compound  symmetry  system  functional  result
TiMgNa$_{2}$S$_{4}$  I-42m, tetragonal  -  PET-MAD-S 1.6+D3(BJ) (machine-learned potential)  ΔE$_{f}$ -1.5 eV/atom
AlSi$_{4}$Mo$_{5}$  P4/mmm, tetragonal  -  DFT-r2SCAN  volumetric mass density 7.231 g/cm³; mean nearest-neighbor separation 2.624 Å; length of lattice vector a 2.991 Å; unit-cell edge length c 15.89 Å; avg. 1NN shell distance (Si site) 2.736 Å
SrMg2Au2Si2  R-3m  -  DFT-r2SCAN  V/N 21 A^3/atom
LaAuCuGa2  P4/nmm  +1% biaxial strain in the (001) plane  LAK  electronic density of states near the Fermi level (within about 0.2 eV) 0.517 states/eV per atom